Simulation summary

Calculations on Y3MgFe8 (space group R3m) with r2SCAN yield a DOS at E_F of 0.64 per eV per atom.
With r2SCAN, we obtain for Y3Zn2Ga (space group P-3m1) a compression modulus of 67 GPa.